DFT results

According to r2SCAN, gold dialuminide in Fm3̄m has an average Bader atomic charge, Au of -3.81 e and an average Bader atomic charge, Al of 1.90 e.